First-principles data

[rev-vdW-DF2] CH3C(CH)CH/Mo(321) (remark: this method missed its lab check): E_f (vs. CH4(g), H2(g)) = 1.99 eV
[optB88-vdW//rev-vdW-DF2] CCHCHC on CN/Ru(0001) at a precoverage of 2.0 CN/nm², supercell area of 1.02 nm² (remark: the same calculation in rev-vdW-DF2 missed its lab check on clean surfaces): E_f (vs. CH4(g), H2(g)) = 3.66 eV, coverage-induced change in adsorption energy from the clean surface (positive if weaker) = 0.11 eV